First-principles data

In₂S₃/In₂S₃ bilayer with α-In₂Se₃-type layers, sixfold sides facing each other and stacking sequence AbBcA BaCcB, P = 8 GPa along the layer normal, ABC notation starting at the bottom, uppercase for anion sites by rev-vdW-DF2 with spin-orbit coupling (remark: not checked against measurements; a layer's own planes slip at some shifts, so it may keep its form only by symmetry) => interlayer electrostatic potential difference (top minus bottom, averaged over each layer's atoms) 28.4 mV